Simulation summary

[PET-OMat-S (machine-learned potential)] (010) CoFe surface (space group Cmmm, No. 65), 12.0 Å thick film: specific surface energy = 2.30 J/m²